Computed values

At the ωB97X-D3(BJ) level, gaseous SnH2(OMe)2⁺ (doublet, cation of: dihydridodimethoxotin) shows a lowest net spin population on one methoxy moiety from Hirshfeld partitioning of 0.00 and a maximum Hirshfeld spin population on a single methoxide ligand of 0.97.
According to ωB97X-D3(BJ), gaseous Ti(NHMe)(OMe)3⁻ (doublet, anion of: trimethoxo(methylamido)titanium) has a lowest net spin population on one methoxy moiety from Hirshfeld partitioning of 0.01 and a maximum Hirshfeld spin population on a single methoxide ligand of 0.04.
At the ωB97X-D3(BJ) level, gaseous NbO(OMe)3⁺ (doublet, cation of: trimethoxooxoniobium) shows a lowest net spin population on one methoxy moiety from Hirshfeld partitioning of 0.01 and a maximum Hirshfeld spin population on a single methoxide ligand of 0.08.
According to ωB97X-D3(BJ), gaseous GeH(OMe)3⁺ (doublet, cation of: trimethoxygermane) has a lowest net spin population on one methoxy moiety from Hirshfeld partitioning of 0.02 and a maximum Hirshfeld spin population on a single methoxide ligand of 0.96.
At the ωB97X-D3(BJ) level, gaseous HfCl(OMe)3⁺ (doublet, cation of: chlorotrimethoxohafnium) shows a lowest net spin population on one methoxy moiety from Hirshfeld partitioning of 0.02 and a maximum Hirshfeld spin population on a single methoxide ligand of 0.96.
According to ωB97X-D3(BJ), gaseous Zr(NCO)(OMe)3⁺ (doublet, cation of: (isocyanato)trimethoxozirconium) has a lowest net spin population on one methoxy moiety from Hirshfeld partitioning of 0.01 and a maximum Hirshfeld spin population on a single methoxide ligand of 0.96.
At the ωB97X-D3(BJ) level, gaseous SiH(OMe)3⁺ (doublet, cation of: trimethoxysilane) shows a lowest net spin population on one methoxy moiety from Hirshfeld partitioning of 0.03 and a maximum Hirshfeld spin population on a single methoxide ligand of 0.84.